Computed values

formula	symmetry	system	method	remark	result
Pd3Pt2Fe3	R-3m	-	v2-sregTM	not the ground state	electronic DOS in a window of about ±0.2 eV centered on the Fermi energy 0.699 states/eV per atom; spin polarisation of the electronic states near the Fermi level -49.14 %; highest spin moment of any atom 3.122 Bohr magnetons
Sn3Cd2SeTe4	R3m	on the lattice of Sn3Zn2SeTe4	GGA-PBEsol	-	electronic DOS in a window of about ±0.2 eV centered on the Fermi energy 0.115 states/eV per atom
YZnSn2	P4/nmm	+3.6% uniaxial strain along [100], other dimensions held	r²SCAN	-	electronic DOS in a window of about ±0.2 eV centered on the Fermi energy 0.384 states/eV per atom; E_strain 10.55 meV atom⁻¹; σ_uniaxial (tensile > 0) 4.050 GPa
Mn5MoSi2	P-4m2	-	GGA-PBEsol	-	electronic DOS in a window of about ±0.2 eV centered on the Fermi energy 1.151 states/eV per atom; highest spin moment of any atom 0.000 Bohr magnetons